HSE06 predicts that TaCo2B4 (Immm) has a density of states within about 0.2 eV of the Fermi level of 0.193 states/eV per atom.

LDA predicts that La4Al2O (I4/mmm) (same cell size and shape as La4Ga2O) has a density of states within about 0.2 eV of the Fermi level of 0.872 states/eV per atom.

SCAN predicts that IrO2 (P42/mnm) (+1% uniaxial strain along [110]) has a density of states within about 0.2 eV of the Fermi level of 0.478 states/eV per atom.

r2SCAN+SOC predicts that Ti2Ni (I4/mcm) has a density of states within about 0.2 eV of the Fermi level of 1.350 states/eV per atom.